{"compound": "amorphous InGaZnO4 (cooled at 3 K/ps)", "system": "Ga atom (bonded to 4 O; 3.58 Å from the defect) at interstitial H (charge -1; as H on metal; nearest metals In at 1.9 Å, Zn at 1.9 Å, Zn at 2.5 Å, In at 3.2 Å and In at 3.3 Å)", "method": "LAK on r2SCAN geometries", "remark": "such values missed their lab check; a learned potential made the glass; usually not the lowest form at this charge; includes a lasting rearrangement of the glass", "C_Q (e²qQ/h) of ⁷¹Ga [MHz]": -20.8}